First-principles data

Within vdW-DF-C09, In_Al in AuAl [No. 63] (on 1 of 12 sublattice sites) (remark: doubtful) is found to have a DOS within ~0.4 eV of EF of 0.258 states/eV per atom. A neutral H vacancy (site 4 of 4) in a sheet of CuC3NH4I (40-atom cell) was studied in HISS (remark: doubtful), where its theoretical largest energy gap near the Fermi level equals 1.673 eV. Within DFT (PBEsol), the (101) surface of HfV2Ga4 [I4/mmm] (8.0 Å film) is found to have a surface formation energy of 1.74 J m⁻². Ca₃Ta₃WN₇Cl [No. 8] (dopant pair: middle) was studied in r2SCAN meta-GGA, where its DOS within ~0.4 eV of EF equals 0.200 states/eV per atom. A neutral Ag-on-Bi antisite in YAg9Bi2 [P-1] (36-atom cell) was studied in r2SCAN meta-GGA, where its DOS within ~0.4 eV of EF equals 0.397 states/eV per atom. The (11-20) surface of BaPd2Ge [P63/mmc] (6.6 Å film) was studied in HSE06 hybrid DFT (remark: doubtful: it includes the strain energy of another functional's geometry), where its surface formation energy equals 0.79 J m⁻². Within r2SCAN meta-GGA, a (110) slab of WRuGe₂ [No. 225] (thickness t = 8.6 Å) is found to have a surface formation energy of 1.12 J m⁻². Within r2SCAN meta-GGA, ordered In₀.₇₅Ga₀.₂₅As [No. 156] is found to have a length of lattice vector a of 4.232 Å and a c-axis lattice parameter of 13.97 Å. Br substituting for Se (3-fold site) in LaZr4Se8 [R-3m] (1 in 16) was studied in HSE06 hybrid DFT, where its DOS within ~0.4 eV of EF equals 0.371 states/eV per atom. MnAlSi [No. 107] was studied in rVV10, where its min. optical phonon freq. at Γ (imag. as negative) equals 297.9 1/cm. Au₃Ag₃In₂ [No. 156] was studied in PET-OMat-S (machine-learned potential), where its min. optical phonon freq. at Γ (imag. as negative) equals 12.46 1/cm. Within HLE17, BiSbGa2O6 [Cm] (remark: doubtful) is found to have an electron effective mass m* of 0.54 mₑ.